DFT results

* Mn₆GaPdN₂ (Fm3̄m, No. 225): LDA E_f -0.42 eV atom⁻¹
* KScZr2O6 (Amm2): LDA (remark: doubtful: it includes the strain energy of another functional's geometry) E_f -3.38 eV atom⁻¹
* Er₆Ni₂Sn (Immm, No. 71): PBE E_f -0.43 eV atom⁻¹
* OsSi (osmium monosilicide) (P6₃/mmc, No. 194), wurtzite-type initial configuration: LDA E_f 0.53 eV atom⁻¹; vs lab value: OsSi (P213): formation enthalpy -65.2 kJ/mol, or -0.338 eV/atom (298 K)
* ZrSi5C6 (P3m1): LDA (remark: doubtful: it includes the strain energy of another functional's geometry) E_f -0.14 eV atom⁻¹
* Co₂AgPd (P2/m, No. 10), moments aligned ferromagnetically: PBEsol E_f 0.30 eV atom⁻¹
* Sn₂Pd₃Ge (R3̄m, No. 166): PBE E_f -0.32 eV atom⁻¹
* Ba₃SrZr₂Hf₂O₁₂ (I4mm, No. 107): PBE (remark: doubtful: it includes the strain energy of another functional's geometry) E_f -3.43 eV atom⁻¹
* cubic potassium hexabromotellurate (Fm3̄m, No. 225): MACE-MPA-0 (machine-learned potential) E_f -1.19 eV atom⁻¹
* InGaAlAs₃ (P3m1, No. 156): r2SCAN (remark: doubtful: it includes the strain energy of another functional's geometry) E_f -0.47 eV atom⁻¹
* CuInSn₂P₄ (I4̄, No. 82): PBEsol E_f -0.12 eV atom⁻¹
* RbH₈ScN₄ (P4/n, No. 85): PBEsol E_f -0.59 eV atom⁻¹